Simulation summary

Formula, Space group, Functional, Strongest infrared line [cm-1], Strongest infrared line's intensity [km/mol], Total infrared intensity [km/mol], Highest polar longitudinal frequency [cm-1]
Ca4EuO(BO3)3, Cm, r2SCAN and HSE06, 1250, 3138, 13652, 1359
BaMoN₃, C2/m, r2SCAN, 461, 3971, 11599, 950
Ca₂TaN₃, Cmc2₁, r2SCAN, 674, 1698, 6476, 854
CaZnOSe, P6₃mc, r2SCAN, 336, 818, 1857, 605
LT-TiPtGe, -, r2SCAN, 248, 605, 831, 272
RbVSe₂, Fddd, r2SCAN+rVV10 and HSE06, 292, 107, 387, 345
C₁₆H₁₂Cl₂CoN₈, P1̄, r2SCAN+rVV10 and HSE06, 2246, 6177, 9449, 3198
brannerite-type magnesium metavanadate, -, r2SCAN, 536, 4757, 10932, 1014